First-principles data

ensemble Monte Carlo (on r2SCAN's valleys corrected by HSE06) gives calcium gallium nitride (Ca3Ga2N4) (space group No. 15) an average electron velocity over the first 50 nm at 300 kV/cm of 2.09 10⁷ cm/s and an electron drift velocity at 300 kV/cm of 1.51 10⁷ cm/s.